crystal, space group, functional, remark, result
Li₃CrMo₂O₆, C2/m, SOGGA11, not the ground state, DOS within ~0.4 eV of EF 0.239 states/eV per atom; spin polarization around the Fermi energy -22.67 %; largest local magnetic moment (spin contribution) 1.801 μ_B
MnFe₂Co₃, P2/m, PET-OMat-S (machine-learned potential), -, bulk modulus 174 GPa